amorphous ternary oxide containing indium and gallium in a mole ratio of 2 to 1, Ga atom (neighbours O at 1.83, 1.85 and 1.87 Å; nearest metal In at 3.09 Å; 1.83 Å from the defect) with the most spin in its sphere at an O vacancy (charge +1; the missing O was bonded to 2 In and 1 Ga; nearest metals Ga at 1.8 Å, In at 2.1 Å, In at 2.3 Å, In at 3.2 Å and Ga at 3.3 Å) by LAK on r2SCAN geometries (remark: not checked against measurements; a learned potential made the glass; the structure isn't a minimum in HSE06; it may ionize in a larger cell; the isotropic part lacks core polarization; this form is never the stable one in HSE06) → isotropic ⁶⁹Ga hyperfine coupling 1618 MHz, principal ⁶⁹Ga hyperfine value (smallest in size) 1568 MHz, principal ⁶⁹Ga hyperfine value (middle in size) 1571 MHz, principal ⁶⁹Ga hyperfine value (largest in size) 1715 MHz
SiO2 on Si0.75Ge0.25(110) strained to Si, Si dangling bond (backed by three Si, a centre of the Pb family) near the interface, 0.7 Å into the Si0.75Ge0.25 from interface 2, total charge 0, reaction: Si-H + H2O → Si-OH + H2 by r2SCAN (remark: one path at one site in one model; the bonds that change differ from those named; the reactants have a lower arrangement; the products have a lower arrangement; not checked against measurements) → reaction energy (final less initial state) 0.26 eV
cristobalite-like GeSe2 (I-42d), Be on Ge's site by r2SCAN+rVV10 → Bader charge of the Be atom (defect charge 0) 1.63 e, Bader charge of the Be atom (defect charge -2) 1.63 e
diamond cubic elemental silicon (No. 227), Te(Si)–S(Si) pair, charge +1, spin 1/2, about Cs symmetry, nucleus: Si with 4 Si at 2.35 to 2.36 Å, 3.87 Å from the atom with the most spin by HSE06 (remark: probably depends on the cell's size; sensitive to the k-mesh; the isotropic part lacks core polarization) → isotropic ²⁹Si hyperfine coupling a -18.2 MHz, axial ²⁹Si hyperfine coupling b (A∥ = a + 2b) -0.65 MHz
fluorinated m-ZrO₂(001) with 7.5 bridging F/nm², C atom (in C3H9Si; bonded to 3 H and Si; C-Si 1.87 Å) of reacted SiMe3Cl (split into C3H9Si (on O) and Cl (on Zr)), coverage 0.93 per nm² by HSE06 ΔSCF on r2SCAN+rVV10 geometries (remark: its lab check passed, but had no case like this; other products may be lower) → core-level C 1s binding energy (from the vacuum level of the adsorbate-free surface, calibrated to one measured line) 289.58 eV
a Ge vacancy near the interface of HfO2/SiO2 on Si0.75Ge0.25(001) strained to Si, 1.7 Å into the Si0.75Ge0.25 from interface 4, the lower (001) face of Si0.75Ge0.25 against SiO2, at a site bonded to 4 Si by HSE06 (remark: one site in one model; shallow levels aren't counted; includes a wider rearrangement of the stack; the defect moves or rebonds away from this site) → stable charge across the gap of Si0.75Ge0.25 0.00 e
gaseous AlCpCl2, name: dichloro(cyclopentadienyl)aluminium by G0W0@ωB97X-D3(BJ)//ωB97X-D3(BJ) → binding energy of occupied level 1 (counted from the highest, with levels of like energy grouped) 9.6 eV
pristine Ir(111), adsorbed product of the step NH2* → NH* + H* (earlier: NH2 is adsorbed alone), coverage 0.98 per nm² by r2SCAN on r2SCAN+rVV10 geometries (remark: the product may have lower forms) → work function with the adsorbate 5.08 eV
interstitial H in amorphous In-Ti oxide (In:Ti = 5:1), charge -1, with H bonded to In at 1.96 Å, In at 2.17 Å, and 2.52 Å from the nearest O by r2SCAN (remark: a learned potential made the glass; this method's wavenumbers just missed their lab check) → highest harmonic wavenumber of H 1222 cm-1, Bader charge of H -0.52 e
reaction Rh(CH2CHCHCH2)(Cp)* + O* → Rh(Cp)* + CH2CHCH(CH2)O* on Rh(100) by rev-vdW-DF2 (remark: the saddle is only one stage's, and another may be higher; a lower path, on which other bonds change too, may exist; DFT didn't follow the whole path) → Rh-C distance in the transition state (breaking bond) 3.89 Å, C-O distance in the transition state (forming bond) 1.45 Å, magnitude of the transition state's imaginary frequency (rigid slab) 63 cm-1, net Bader charge on the adsorbate in the transition state -0.79 e, zero-point correction to the forward barrier 0.07 eV
transition state of the gas-phase reaction Hf(N(CH3)2)3Cp + Si(NH2)4 → Hf(N(CH3)2)2(NH2)Cp + Si(NH2)3(N(CH3)2), singlet path, step 1 of 2; second reactant: a molecular model of an amino group; surface modeled: silicon nitride by ωB97X-D3(BJ) → Hf-N distance (bond that the reaction breaks) 2.15 Å, Hf-N Mayer bond order (bond that the reaction breaks) 0.85, Si-N distance (bond that the reaction breaks) 1.76 Å, Si-N Mayer bond order (bond that the reaction breaks) 1.02, Hf-N distance (bond that the reaction forms) 2.47 Å, Hf-N Mayer bond order (bond that the reaction forms) 0.40
H adsorbed on clean Nb(110), coverage 1.1 nm⁻², 0.92 nm² cell by r2SCAN+rVV10 → mean Bader charge before the modification (surface Nb bonded to 1 H of the added atoms) -0.10 e, mean Bader charge after the modification (surface Nb bonded to 1 H of the added atoms) 0.13 e, mean length of the intact back bonds to Nb before the modification (surface Nb bonded to 1 H of the added atoms) 2.827 Å, mean length of the intact back bonds to Nb after the modification (surface Nb bonded to 1 H of the added atoms) 2.842 Å
cleavage of Si(NH₂)₃-SiH₃ at its Si-Si bond by the OH⁻ anion in water, as a cluster model for silicon-rich nitride, 3 further explicit waters, etchant at 1 mol/L, associative path by PBE0-D3(BJ)/SMD//B3LYP-D4 (remark: this method missed its lab check) → Gibbs energy of the product complex relative to the separated reactants (25 °C) -81.2 kJ/mol
MoCl₅/β-Si₃N₄(0001) (clean surface), coverage 0.67 per nm², intact by r2SCAN+rVV10 (remark: partly dissociated, with a bond stretched by over 18%; the gap nearly closes, so it's sensitive to the cell and method; the surface is metastable, as it has a lower form; at best metastable, as a reacted form is lower in r2SCAN+rVV10) → net Bader charge on the adsorbate -0.62 e, vacuum level shift on adsorption -0.11 eV, magnitude of the adsorbate's Hirshfeld spin moment 2.05 μB
normal Ge–Ge bond carrying 2 additional F atoms close to the interface of Ge(001) with nitrided GeO₂, 1.1 Å into the Ge from interface 2 by HISS (remark: one site in one model; not checked against measurements) → passivation reaction energy (negative if exothermic) exchanging atoms with F2 molecules (Fermi level at mid-gap of Ge) -5.74 eV, passivation reaction energy (negative if exothermic) from 2 HF, releasing H2 (Fermi level at mid-gap of Ge) 0.34 eV
amorphous Ga-Zn oxide (Ga:Zn = 2:1), Ga atom (bonded to 4 O; 2.51 Å from the defect) at an O vacancy holding two H (charge +2; as one H on metal and a hydroxyl; the missing O was bonded to 2 Ga and 1 Zn; nearest metals Ga at 1.7 Å, Zn at 2.0 Å, Ga at 2.5 Å, Zn at 2.9 Å and Ga at 3.1 Å) by HSE06 on r2SCAN geometries (remark: such values missed their lab check; a learned potential made the glass; includes a lasting rearrangement of the glass) → quadrupole coupling C_Q of ⁷¹Ga 24.6 MHz
borophosphosilicate glass (Si₂₈B₆P₄O₇₅, B:P:Si = 3:2:14), reaction P-O + H2S → P-SH + H-O of one molecule with one P-O bond, at one 1.59 Å bond picked as typical, with the attacked P bonded to 4 O, and the leaving O to 1 P and 1 Si at an angle of 129° to the bond by PBE0-D3(BJ) on r2SCAN+rVV10 geometries (remark: the glass is a bond-switching model) → theoretical gap of the cell at Γ (before the molecule comes) 7.73 eV, theoretical gap of the cell at Γ (with the molecule beside it, before it reacts) 6.17 eV, theoretical gap of the cell at Γ (in the product) 6.99 eV
Ti_Ru at the Σ7 (321)[-111] STGB in CsCl-type RuAl, 1.0 solute atoms per nm² by LAK + Landauer transport (remark: the same calculation in r2SCAN missed its lab check on pure metals' clean boundaries; may not be converged) → specific resistance added to the clean boundary's -0.040 fΩ m², specific resistance 1.14 fΩ m², mean electron reflection probability 60.9 %, Landauer conductance per area 0.5328 ×10¹⁵ S/m²
otherwise clean Si₀.₅Ge₀.₅(001)-2×1 with its in-plane lattice constant fixed to that of Si (strain −2.0%), reaction GaCH3* → Ga* + CH3* (decomposition of an adsorbed fragment; the group's CH3 moves to a surface Ge atom that is bonded to its site) bridging neighbouring atoms of two dimers in one row (Si and Si), 2.36 nm² cell by r2SCAN+rVV10 (remark: one random arrangement of the alloy; the reference surface relaxed to a lower form) → length of the new C-Ge bond in the product 1.96 Å
cluster of 4 Sn atoms on a single layer of 1T-HfS₂, lowest heaped or upright form by r2SCAN+rVV10 → shortest Sn-Sn distance within the cluster 2.83 Å, shortest distance to a surface S atom 2.66 Å, net Bader charge on the cluster 1.25 e, net Hirshfeld spin moment on the cluster 0.0 μB, adhesion energy against the free cluster frozen in this shape (positive if bound) 1.89 eV
amorphous ternary oxide containing indium and gallium in a mole ratio of 1 to 1, O atom (bonded to 1 In and 2 Ga; 3.43 Å from the defect) at an O vacancy with one H 4.3 Å away (charge -1; as H on metal; the missing O was bonded to 1 In and 2 Ga; the metals nearest to the vacant site are Ga at 1.6 Å, Ga at 1.7 Å, In at 1.8 Å, Ga at 2.7 Å and Ga at 4.2 Å) by LAK on r2SCAN geometries (remark: such values missed their lab check; a learned potential made the glass; metals trap two of the electrons, and in HSE06 such forms are almost never as stable as charge +1) → quadrupole coupling C_Q of ¹⁷O 3.61 MHz
CH₃CNCH₂* dissociating to CH₃C* + CH₂N* on Al/Cu-terminated θ-CuAl₂ (101) by harmonic transition-state theory on RPBE//rev-vdW-DF2 → log10 of the forward rate constant in s⁻¹ (200 °C) -3.2, log10 of the forward rate constant in s⁻¹ (300 °C) -0.4, log10 of the forward rate constant in s⁻¹ (400 °C) 1.7
indium monophosphide (InP) (No. 216), ordered alloy with beryllium at a site fraction x = 1/8 on the indium sublattice, neutral In7BeP8 cell of symmetry F-43m, in tension along [111], other stresses relaxed by r2SCAN → distance between the Be-P neighbours that the load stretches most (at 20% tensile strain) 3.867 Å, distance between the Be-P neighbours that the load stretches most (at 20.6% tensile strain) 3.914 Å, distance between the Be-P neighbours that the load stretches most (at 21.2% tensile strain) 3.957 Å, distance between the Be-P neighbours that the load stretches most (at 22.5% tensile strain) 4.054 Å
titanium(IV) oxide (TiO₂) (No. 136), rutile-type structure, in tension along [110], other stresses relaxed by HSE06 on r2SCAN geometries (remark: the same calculation in r2SCAN missed its lab check; in r2SCAN an instability sets in before the peak) → ideal tensile strength (estimated at r2SCAN's peak strain) 29.7 GPa